Calculated properties

Calculations on Pt at the Σ3 (111)[1-10] symmetric tilt grain boundary in bcc Mo (most stable site, one solute atom per 0.69 nm²) with r2SCAN yield a distance from the Pt solute to the nearest Mo atom of 2.80 Å, a net Bader charge of the Pt solute of -1.25 e and a volume of the Voronoi polyhedron around the Pt solute of 18.3 Å^3.

Calculations on the reaction Rh(acac)(cod)* → Rh(cyclo[CH2CH2CHCHCH2CHCHCH])(acac)* + H* on Rh(111) precovered with 11.4 Al per nm² (1.57 nm² cell, acac: acetylacetonate, cod: 1,5-cyclooctadiene) with harmonic transition-state theory on RPBE//rev-vdW-DF2 (remark: the layer has a lower arrangement that the search missed; the search may have missed a lower arrangement of the layer; may be too fast, as any rise to the separated fragments isn't counted) yield a log10 of the reactive sticking probability at 300 °C of -2.9.

Calculations on an O atom (bonded to 2 Ga and 1 Zn; 2.76 Å from the defect) at an O vacancy holding two H (charge 0; as two H on metals; the missing O was bonded to 3 Ga; nearest metals Ga at 1.7 Å, Ga at 1.9 Å, Ga at 2.0 Å, Ga at 3.2 Å and Zn at 3.2 Å) in gallium zinc oxide (amorphous, 5 Ga per 1 Zn) with r2SCAN (remark: not checked against measurements; a learned potential made the glass; includes a lasting rearrangement of the glass; with the core hole its sign may differ) yield an O 1s binding energy shift in the initial-state approximation, relative to the O mean in the pristine film of -0.14 eV and an O 1s BE shift (initial state only, same atom, defective minus pristine) of -0.41 eV.

Calculations on the band of the O-H stretch of weakly hydrogen-bonded OH bonded to Si (the lower in wavenumber of 2 such; one mode per cell) at the reacting site before the step O-H* + Ir(EtCp)(cod) → O-Ir(cod)* + EtCpH (cod = 1,5-cyclooctadiene) on (101)-oriented alpha-cristobalite SiO$_{2}$ with 4.9 Q3 Si-OH surface sites per nm² (1.6 nm² cell) with r2SCAN+rVV10 (remark: such values missed their lab check in r2SCAN+rVV10; rough for a hydrogen-bonded group) yield an anharmonic frequency (Morse estimate) of 3500 cm^-1.

With PBEsol ΔSCF on r2SCAN+rVV10 geometries, we obtain for a Hf atom (bonded to 4 O, and to 2 O of the surface) of intact adsorbed Hf(OMe)4 on OH-terminated anatase TiO$_{2}$(001) (4.7 terminal OH nm⁻²) (coverage 0.78 per nm²) (remark: not checked against measurements; the real surface's full reconstruction is left out; less sure for a transition metal in a compound) a core-level Hf 4f7/2 binding-energy shift relative to Hf bonded to 4 O in gaseous Hf(OMe)4 of 0.62 eV.

With r2SCAN, we obtain for B trapped at a vacancy of Ta in Ta2C (P-3m1) (B next to 1 C and 4 Ta) a shortest B-C interatomic distance of 1.92 Å, a shortest B-Ta interatomic distance of 2.30 Å and a B–vacancy distance (vacancy on the nearest ideal Ta site) of 1.41 Å.

Calculations on diffusion of the interstitial H along the coincidence interface of Al3Sc(111) with Ru(0001) (matched at 3:13 surface cells, rotated by 16.1°, Ru strained by 2.7% and 2.7%) with RPBE (remark: the same calculation in r2SCAN missed its lab check; an idealized interface) yield an E$_{m}$ along [10-1] of 0.36 eV, an E$_{m}$ along [-12-1] of 0.36 eV, a minimum migration barrier over directions, relative to the bulk value of 0.21 eV and a migration barrier in the easiest direction minus the bulk's, plus the segregation energy of -0.40 eV.

Calculations on a Hf-for-Si substitution next to a B-for-Si substitution in β-silicon nitride (charge 0, spin 1/2, about Cs symmetry, nucleus: N with 1 B at 1.59 Å, 1 Si at 1.76 Å and 1 Hf at 2.04 Å, with the most spin) with r2SCAN on HSE06 geometries (remark: in a test radical the isotropic part was over 25% off the all-electron value) yield a ¹⁴N isotropic hyperfine coupling constant of 43.4 MHz and a dipolar hyperfine coupling T of ¹⁴N (A∥ = A$_{iso}$ + 2T) of 32.5 MHz.

Calculations on a F-for-O substitution in zirconium silicate (ZrSiO$_{4}$) (I4$_{1}$/amd) (charge 0, spin 1/2, about Cs symmetry, nucleus: Zr with 7 O at 2.12 to 2.34 Å, with the most spin) with DD-PBE0 on HSE06 geometries (remark: not checked against measurements; this charge is never the stable one) yield a ⁹¹Zr quadrupole coupling constant C$_{Q}$ of 17.3 MHz.

With r2SCAN, we obtain for aluminum arsenide (AlAs) (F-43m) (under a constant hydrostatic pressure of 4 GPa, in shear on (111) along [11-2], other stresses relaxed, stress and strain counted from the hydrostatic state) a Cauchy shear stress at 42% shear strain of 5.79 GPa and a Cauchy shear stress at 45.5% shear strain of 5.58 GPa.

With r2SCAN on HSE06 geometries, we obtain for Fe on Ga's site next to interstitial H in beta-Ga2O3 (C2/m) (charge 0, spin 2, on the Ga site with 6 O at a mean 2.00 Å, about C1 symmetry, nucleus: O with 3 Ga at 1.85 to 2.08 Å and 1 Fe at 2.07 Å, 2.07 Å from the atom with the most spin) (remark: in a test radical the isotropic part was over 25% off the all-electron value) a ¹⁷O isotropic hyperfine coupling constant of -11.3 MHz and an anisotropic part b of the ¹⁷O hyperfine interaction (A∥ = a$_{iso}$ + 2b) of -2.02 MHz.

With harmonic transition-state theory on optB88-vdW//rev-vdW-DF2, we obtain for AlI$_{3}$(a) → AlI$_{2}$(a) + I(a) on the Al-terminated (100) face of NiAl (remark: the same calculation in rev-vdW-DF2 missed its lab check on barriers; it probably has a faster way to split) a log10 of the forward rate constant in s⁻¹ at 200 °C of 10.5, a log10 of the forward rate constant in s⁻¹ at 300 °C of 10.7, a log10 of the forward rate constant in s⁻¹ at 400 °C of 10.9 and a log10 of the reactive sticking probability at 300 °C of 0.0.

With r2SCAN+rVV10, we obtain for polar orthorhombic (Pca21) HfO2 with Ca on 3.12% of the cation sites, compensating vacancies on 1.56% of the O sites and uncompensated vacancies on 3.12% of the O sites (stress-free, one quasi-random Hf31CaO61 cell) a Bader charge of Ca (average) of 1.57 e, a Bader charge of Hf (average) of 2.64 e and a Bader charge of O (average) of -1.37 e.

Calculations on the process AsCl$_{2}$(NiPr$_{2}$)(g) + e⁻ → AsCl$_{2}$(g) + NiPr$_{2}$⁺(g, rearranged) + 2e⁻ with B2GP-PLYP-D3(BJ)//ωB97X-D3(BJ) (remark: not checked against measurements) yield a thermodynamic energy threshold E$_{thr}$ at 0 K of 7.19 eV.

Calculations on the gas-phase dissociative ionization e⁻ + ScCl2(OtBu) → ScCl(OtBu)⁺ + Cl + 2 e⁻ with CCSD(T)//ωB97X-D3(BJ) (remark: not checked against measurements) yield a thermodynamic energy threshold E$_{thr}$ at 0 K of 11.52 eV.

Calculations on an In atom (bonded to 5 O; 3.93 Å from the defect) at an O vacancy (charge 0; the missing O was bonded to 3 In and 1 Zn; nearest metals Zn at 1.9 Å, In at 1.9 Å, In at 2.1 Å, In at 2.3 Å and Ga at 3.3 Å) in amorphous InGaZnO_x (In/Ga/Zn molar ratio 2/1/3) with r2SCAN (remark: not checked against measurements; a learned potential made the glass; with the core hole its sign may differ) yield an In 1s binding energy shift in the initial-state approximation, relative to the In mean in the pristine film of 0.31 eV and an In 1s BE shift (initial state only, same atom, defective minus pristine) of 0.06 eV.

Calculations on a Si atom (in C6H16NSi; bonded to 2 H and N, and to O and Cu of the surface) of reacted SiH3(NiPr2) (split into C6H16NSi (on Cu and O) and H (on Cu)) on clean Cu$_{2}$O(111) surface (coverage 0.81 per nm²) with PBEsol ΔSCF on r2SCAN+rVV10 geometries (remark: not checked against measurements; another termination may be more stable; the surface is metastable, as it has a lower form; includes a rearrangement of the slab; other products may be lower) yield a Si 2p3/2 XPS chemical shift vs. the Si atom bonded to 3 H and N in the free SiH$_{3}$(NiPr$_{2}$) molecule of 0.26 eV.

With LAK on r2SCAN geometries, we obtain for GaSb (F-43m) with Si on 6.25% of the Sb sites (1.1×10²¹ cm⁻³) (periodic array of neutral dopants, at the undoped r2SCAN+rVV10 lattice, no spin-orbit coupling) (remark: not checked against measurements) an energy separation of the L valley from the lowest conduction band minimum in the undoped crystal of 0.132 eV, a Δ(E$_{L}$ − E$_{c}$) of the L conduction valley on doping of -0.013 eV, an energy of the Δ valley (0.81 of the way from Γ to X) above the conduction band minimum in the undoped host of 0.467 eV and a doping-induced change in the Δ-valley energy (k = 0.81 ΓX) relative to the conduction band edge of -0.018 eV.

Calculations on the reaction Si-H* + Ti(NMe2)4 → Si-Ti(NMe2)3* + HNMe2 (ligand exchange on a hydrogen-ended surface) on H-passivated Si(111) with a single H on every outermost Si atom (1.15 nm² cell) with HSE06-D3(BJ)//r2SCAN+rVV10 (remark: its k-points omit Γ, so the gap may be too wide) yield a calculated thin-slab band gap including surface states before the reaction of 1.85 eV, a slab HOMO energy vs. vacuum before reaction of -5.28 eV, an energy of the slab's lowest unoccupied state relative to the vacuum level before reaction of -3.43 eV, a calculated thin-slab band gap including surface states after the reaction and removal of any gaseous product of 1.84 eV, an ε$_{HOMO}$ of the product slab relative to the vacuum level after removal of any volatile product of -4.20 eV and a vacuum-referenced LUMO level of the slab after the step and desorption of any gaseous product of -2.36 eV.

Calculations on a C atom (in a molecule with no bond to the surface; bonded to H, 2 C and Ru; one of 8 alike) of intact adsorbed Ru(EtCp)2 on hydroxyl-covered (0001) face of alpha-Al$_{2}$O$_{3}$ bearing 15.3 bridged OH groups per square nanometre (coverage 0.73 per nm²) with HSE06 ΔSCF on r2SCAN+rVV10 geometries (remark: its lab check passed, but had no case like this) yield a binding energy E$_{b}$ of the carbon 1s level with respect to the vacuum level of the surface without adsorbates (calibrated to one measured line) of 288.95 eV.

With r2SCAN+rVV10//rev-vdW-DF2, we obtain for splitting of SiH$_{2}$Cl$_{2}$* into SiHCl$_{2}$* and H* on Si-terminated RhSi(011) in the MnP structure type, indexed with b < a < c, precovered by 12.6 Si per square nanometre (1.58 nm² cell) (remark: the same calculation in rev-vdW-DF2 missed its lab check on clean surfaces' barriers; the search may have missed a lower arrangement of the layer) a forward barrier E$_{a}$,fwd, referenced to the adsorbed reactant of 0.44 eV, a transition-state energy relative to the separately adsorbed products of 1.39 eV and a transition-state energy relative to the gas-phase reactant of 0.02 eV.

Calculations on ruthenium aluminide (RuAl) (Pm-3m) (in tension along [210], other stresses relaxed) with RPBE (remark: past the first instability in r2SCAN) yield a true stress at 17.5% tensile strain of 25.7 GPa, a true stress at 18.1% tensile strain of 25.8 GPa, a true stress at 18.8% tensile strain of 25.7 GPa, a true stress at 19.1% tensile strain of 25.2 GPa, a true stress at 19.4% tensile strain of 24.8 GPa and a true stress at 20% tensile strain of 21.7 GPa.

With HSE06, we obtain for interstitial O near the interface of amorphous HfO2 on amorphous In2O3 (5.0 Å into the amorphous In2O3 from interface 2, bonded to 2 In + 1 O at charge +2, bonded to 3 In at charge -2, Fermi level at the VBM of amorphous In2O3, against O2 molecules) (remark: one site in one model; includes a wider rearrangement of the stack; not converged with the cell's size; not checked against measurements) a defect formation energy in charge state -1 of 3.08 eV and a defect formation energy in charge state -2 of 4.63 eV.

With LAK on r2SCAN geometries, we obtain for an In atom (with a share of the trapped electrons; neighbours O at 2.06, 2.08, 2.20 and 2.24 Å; nearest metal In at 3.01 Å; 1.96 Å from the defect) at an O vacancy (charge 0; the missing O was bonded to 3 In and 1 Ga; nearest metals In at 1.7 Å, In at 2.0 Å, Ga at 2.4 Å, In at 2.7 Å and In at 3.6 Å) in amorphous In-Ga oxide (In:Ga = 3:1) (remark: such values missed their lab check, which had only other elements; a learned potential made the glass; the sign means little, as η is near 1) a QCC C_Q for In-115 of 200 MHz and an electric field gradient asymmetry parameter of 0.76.